Simulation summary

## Ir2AgZn5 (I4/mmm), -1% uniaxial strain along [100]
DFT-PBEsol results
average volume per atom: 13.7 Å^3/atom

## NbWSe₂Te₂ (P3m1, No. 156), +1% biaxial strain parallel to (0001)
r²SCAN+rVV10 results
cell parameter a: 3.536 angstrom
unit-cell parameter c: 27.07 angstrom
ρ: 7.816 g/cc
mean nearest-neighbour (NN) spacing: 2.657 angstrom
min. Te–1NN distance: 2.724 angstrom
maximum distance from Te to its first-shell neighbors: 2.801 angstrom